Mn6CrTi5 in Immm, orthorhombic, at 2.5 GPa by mBEEF → density of states N(E) averaged over approximately EF ± 0.4 eV 0.951 states/eV per atom